r2SCAN run on NiPa2AsP in P6_3/mmc finished: mismatch between the occupied Ni d states and those of Cu = 0.12 eV
r2SCAN run on NiPaP in P6_3/mmc finished: mismatch between the occupied Ni d states and those of Cu = 0.23 eV
r2SCAN run on Ni2LaB2 in C2/c finished: mismatch between the occupied Ni d states and those of Cu = 0.43 eV
r2SCAN run on NiAsP in P2_13 finished: mismatch between the occupied Ni d states and those of Cu = 0.12 eV